{"formula": "Pb2ZrSnO6", "sg": "P4/mmm", "xc": "DFT (PBEsol)", "heat of formation [eV atom⁻¹]": -2.04}
{"formula": "Ga3Al3NSb5", "sg": "#25", "xc": "DFT (PBE)", "heat of formation [eV atom⁻¹]": 0.03}
{"formula": "GdBiV2O8", "sg": "#119", "xc": "hybrid DFT (HSE06)", "net magnetization [μ_B/atom]": 0.58}
{"formula": "SnGe2N4", "sg": "P21/m", "case": "-0.5% biaxial strain in the (100) plane", "xc": "DFT (r2SCAN)", "volume [A^3/atom]": 13.7}
{"formula": "SrY2CoO5", "sg": "#71", "case": "biaxial ε∥ = -2.4%, (001) plane", "xc": "DFT (PBEsol)", "volume [A^3/atom]": 12.4}
{"formula": "GeC", "sg": "P63/mmc", "xc": "DFT (r2SCAN)", "average electron effective mass [m_0]": 0.13}
{"formula": "Ga3Al2PAs4", "sg": "#160", "xc": "MACE-MPA-0 (machine-learned potential)", "volume [A^3/atom]": 23.0}
{"formula": "R-niobia", "sg": "#12", "case": "biaxial ε∥ = -1%, (001) plane", "xc": "DFT (PBE)", "remark": "doubtful", "energy relative to the unstrained structure [meV per atom]": 3.379}
{"formula": "LaBiAl2O6", "sg": "#155", "xc": "DFT (PBE)", "hole effective mass (harmonic mean over directions) [m_0]": 1.849}
{"formula": "Ti2NbCN2", "sg": "Immm", "xc": "DFT (PBEsol)", "D(E) averaged from about 0.2 eV below to about 0.2 eV above EF [states/eV per atom]": 0.363}
{"formula": "dicobalt phosphide", "sg": "#225", "case": "biaxial ε∥ = +2.25%, (001) plane", "xc": "DFT (PBEsol)", "remark": "without LO-TO splitting", "top zone-centre optical mode [1/cm]": 393}
{"formula": "ordered Sn0.625Ge0.375", "sg": "#215", "xc": "MACE-MPA-0 (machine-learned potential)", "HV (empirical estimate) [GPa]": 2.048, "isotropic aggregate VP [km s⁻¹]": 3.280, "transverse sound velocity vt of the polycrystalline aggregate [km s⁻¹]": 1.565, "θD^el [K]": 167.9}